Computed values

Formula; Space group; Case; Method; Remark; Result
hexagonal lanthanum oxide; -; Pt substituting for La; HSE06; "spin-orbit coupling matters here, and is left out; less sure for a partly filled d or f shell; r2SCAN misplaces the host's 4f levels; the host's gap may be too narrow"; "transition level above valence band (+4/+1) 0.88 eV; transition level below conduction band (+4/+1) 4.35 eV; transition level above valence band (+1/-1) 1.72 eV; transition level below conduction band (+1/-1) 3.51 eV; transition level above valence band (-1/-3) 3.34 eV; transition level below conduction band (-1/-3) 1.89 eV"
paired Mn_W and O_Se substitutionals at adjacent sites in free-standing monolayer 2H-WSe2; -; -; r²SCAN+rVV10; such values missed their lab check; "transition level above valence band (+1/0) 0.09 eV; transition level below conduction band (+1/0) 1.61 eV; transition level relative to the vacuum level (+1/0) -5.25 eV; transition level above valence band (0/-1) 1.19 eV; transition level below conduction band (0/-1) 0.51 eV; transition level relative to the vacuum level (0/-1) -4.15 eV"
tetragonal lead titanate; -; Br substituting for O, on the 1b site with 1 Ti neighbours at a mean 1.76 Å; r²SCAN with HSE06 band edges + a polaron self-interaction correction; "the host's gap is unsure; this method missed its lab check"; "transition level above valence band (+1/0) 2.64 eV; transition level below conduction band (+1/0) 0.41 eV"
vacancy of Mo beside O on Te's site in free-standing monolayer 2H-MoTe2; -; -; rev-vdW-DF2; such values missed their lab check; "transition level above valence band (-1/-2) 1.42 eV; transition level below conduction band (-1/-2) -0.31 eV; transition level relative to the vacuum level (-1/-2) -3.66 eV"
aluminum nitride (AlN); -; Ta substituting for Al, net spin 2 μB at charge 0 and 3 μB at charge -1; r2SCAN; this method missed its lab check; "transition level above valence band (0/-1) 4.61 eV; transition level below conduction band (0/-1) 0.29 eV"
added nickel atom in amorphous SiO2 of normal density made by bond switching; -; mean over cells' lowest sites; r2SCAN; "not checked against measurements; the glass is a bond-switching model"; "transition level above valence band (+2/+1) 1.53 eV; transition level above valence band (+1/0) 3.68 eV; transition level above valence band (0/-1) 5.06 eV"
ferroelectric LiTaO3; R3c; interstitial Cu; HSE06; "a lower state may be missing; less sure for a partly filled d or f shell; the host's gap is unsure; the guest may have taken a host atom's site; this method missed its lab check"; "transition level above valence band (+3/+2) 1.41 eV; transition level below conduction band (+3/+2) 4.02 eV; transition level above valence band (+2/+1) 2.99 eV; transition level below conduction band (+2/+1) 2.43 eV"
an adatom of Al on free-standing monolayer 1T-SnS2; -; -; dielectric-dependent range-separated hybrid r²SCAN; "the adatom has sunk in, nearly as a split interstitial; such values missed their lab check"; "transition level above valence band (+2/+1) 0.72 eV; transition level below conduction band (+2/+1) 2.87 eV; transition level relative to the vacuum level (+2/+1) -7.31 eV"
Mg3CdTe4; P-43m; interstitial As, an ordered alloy; G0W0 from r²SCAN + r²SCAN+rVV10 relaxation energies; "a lower state may be missing; spin-orbit coupling matters here, and is left out; a charge may not be stable; the host's gap may be too narrow; not converged with the cell's size; not checked against measurements"; "transition level above valence band (+1/0) 1.78 eV; transition level above valence band (0/-1) 1.75 eV"
corundum (alumina); -; Pb substituting for Al, net spin 0 μB at charge +1 and 1 μB at charge 0; HISS; this method missed its lab check; "transition level above valence band (+1/0) 4.88 eV; transition level below conduction band (+1/0) 4.56 eV"
3C-silicon carbide; F-43m, no. 216; Ir substituting for Si, net spin 0 μB at charge +1 and 1 μB at charge 0; DD-r²SCAN; -; "transition level above valence band (+1/0) 2.02 eV; transition level below conduction band (+1/0) 0.59 eV"
cubic yttrium oxide; Ia-3, no. 206; Fe substituting for Y, on the Y site with 6 O neighbours at a mean 2.28 Å, net spin 3 μB at charge +2 and 4 μB at charge +1; DD-r²SCAN; -; "transition level above valence band (+2/+1) 0.97 eV; transition level below conduction band (+2/+1) 5.85 eV"
monoclinic gallium oxide; -; Se substituting for O, on the O site with 4 Ga neighbours at a mean 2.01 Å, net spin 0 μB at charge +6 and 1 μB at charge +5; r2SCAN; "it has rearranged away from the named sites; one charge is never the lowest (negative U); an unsure charge correction; this method missed its lab check"; "transition level above valence band (+6/+5) 0.31 eV; transition level below conduction band (+6/+5) 2.71 eV"
Si on Sn's site in free-standing monolayer SnO; -; -; r²SCAN+rVV10; "the same atoms are lower as another defect; such values missed their lab check"; "transition level above valence band (+1/0) 1.71 eV; transition level below conduction band (+1/0) 1.71 eV; transition level relative to the vacuum level (+1/0) -4.14 eV; transition level above valence band (0/-1) 2.80 eV; transition level below conduction band (0/-1) 0.62 eV; transition level relative to the vacuum level (0/-1) -3.05 eV"
hafnon (hafnium silicate); -; Ti substituting for Hf, net spin 1 μB at charge +1 and 0 μB at charge 0; HSE06; -; "transition level above valence band (+1/0) 0.12 eV; transition level below conduction band (+1/0) 7.12 eV"
α-quartz silica; P3_221, no. 154; Zr–Ge defect pair (Zr(Si)–Ge(Si)), net spin 0 μB at charge 0 and 1 μB at charge -1; HISS; "the same atoms are lower as another defect; the pair isn't bound at some charges; this method missed its lab check"; "transition level above valence band (0/-1) 7.70 eV; transition level below conduction band (0/-1) 1.27 eV"
magnesium oxide (MgO); -; N–Al defect pair (N(O)–Al(Mg)), in its lowest form at each charge; DD-r²SCAN; not checked against measurements; "transition level above valence band (+1/0) 2.99 eV; pressure coefficient of the transition level's height above the valence band (+1/0) -2 meV/GPa; pressure coefficient of the transition level's depth below the conduction band (+1/0) 67 meV/GPa"
Pd substituting for Mo in free-standing monolayer 2H-MoS2; -; -; r²SCAN+rVV10; such values missed their lab check; transition level above valence band (+1/0) 0.30 eV
monoclinic ZrO2; P21/c; Pt on Zr's site, net spin 1 μB at charge -3 and 0 μB at charge -4, in a metastable form at charge -3; r2SCAN; "it has rearranged away from the named sites; one charge is never the lowest (negative U); this method missed its lab check"; "transition level above valence band (-3/-4) 2.79 eV; transition level below conduction band (-3/-4) 1.36 eV"
ZrSiO4; I41/amd; vacancy of Zr, net spin 1 μB at charge -3 and 0 μB at charge -4; DD-r²SCAN; one charge is never the lowest (negative U); "transition level above valence band (-3/-4) 2.60 eV; transition level below conduction band (-3/-4) 5.08 eV"
extra Ni atom in borophosphosilicate glass with 3 B and 2 P per 14 Si; -; mean over cells' lowest sites; r2SCAN; "not checked against measurements; the glass is a bond-switching model"; "transition level above valence band (+2/+1) 1.40 eV; transition level above valence band (+1/0) 3.84 eV; transition level above valence band (0/-1) 3.96 eV"
zinc-blende GaAs; F-43m; interstitial N, net spin 1 μB at charge 0 and 0 μB at charge -1; HSE06; -; "transition level above valence band (0/-1) 0.92 eV; transition level below conduction band (0/-1) 0.43 eV"
zinc-blende GaP; F-43m; Ir on Ga's site, net spin 0 μB at charge +2 and 1 μB at charge +1; DD-r²SCAN; -; "transition level above valence band (+2/+1) 0.25 eV; transition level below conduction band (+2/+1) 2.11 eV"
tetragonal strontium titanate; I4/mcm, no. 140; Os substituting for Ti, net spin 1 μB at charge -1 and 0 μB at charge -2; r2SCAN; "depends on the cell's size; may include a distortion of the host itself; this method missed its lab check"; "transition level above valence band (-1/-2) 2.14 eV; transition level below conduction band (-1/-2) 0.16 eV"
cross-layer V_S–Se_S complex in freestanding single-layer 2H-WS2; -; -; r²SCAN+rVV10; such values missed their lab check; "transition level above valence band (0/-1) 1.81 eV; transition level below conduction band (0/-1) 0.16 eV; transition level relative to the vacuum level (0/-1) -4.14 eV"
diamond cubic Si; Fd-3m; As on Si's site next to Te on Si's site, net spin 1 μB at charge +2 and 0 μB at charge +1; r2SCAN; "it has rearranged away from the named sites; the pair isn't bound at some charges; one charge would lose its carrier to a band; this method missed its lab check"; "transition level above valence band (+2/+1) -0.12 eV; transition level below conduction band (+2/+1) 0.89 eV"
aluminum antimonide (AlSb); -; Ca substituting for Al; HSE06; "spin-orbit coupling matters here, and is left out; not checked against measurements"; "transition level above valence band (0/-1) 0.13 eV; transition level below conduction band (0/-1) 1.62 eV"
monoclinic hafnium oxide; P2_1/c, no. 14; N–N defect pair (N(O)–N(O)), on the O site with 4 Hf neighbours at a mean 2.20 Å and the O site with 4 Hf neighbours at a mean 2.20 Å, net spin 1 μB at charge -1 and 0 μB at charge -2, in a metastable form at charge -2; r2SCAN; "one charge is never the lowest (negative U); the pair isn't bound at some charges; this method missed its lab check"; "transition level above valence band (-1/-2) 1.35 eV; transition level below conduction band (-1/-2) 3.23 eV"
cubic ordered Ga0.75Al0.25P; P-43m, no. 215; Pd substituting for Ga, an ordered alloy; DD-RSH-CAM; less sure for a partly filled d or f shell; "transition level above valence band (+1/0) 0.42 eV; transition level below conduction band (+1/0) 1.96 eV; transition level above valence band (0/-1) 1.06 eV; transition level below conduction band (0/-1) 1.31 eV; transition level above valence band (-1/-2) 1.48 eV; transition level below conduction band (-1/-2) 0.90 eV"
monoclinic IGZO (InGaZnO4); P2/m, no. 10; vacancy–Si defect pair (Va(Ga)–Si(Ga)), with its cations ordered, net spin 1 μB at charge +1 and 0 μB at charge 0; DD-r²SCAN; one charge is never the lowest (negative U); "transition level above valence band (+1/0) 2.19 eV; transition level below conduction band (+1/0) 1.90 eV"
Ni interstitial in a-In2O3; -; mean over cells' lowest sites; HSE06 on r²SCAN geometries; "not checked against measurements; a learned potential made the glass; charge or spin leaves the guest in some cells; an electronic state is unsure; this method may prefer other sites; a charge between them is left out, as it didn't stay on the guest; inside a band"; transition level above valence band (+2/-1) 2.32 eV
cubic ordered ZnSe0.25S0.75; P-43m, no. 215; Si interstitial, an ordered alloy; G0W0 from r²SCAN + r²SCAN relaxation energies; "a lower state may be missing; an unsure finite-size correction; the host's gap may be too narrow; the guest may have taken a host atom's site; not converged with the cell's size; not checked against measurements"; transition level above valence band (+4/+2) 1.16 eV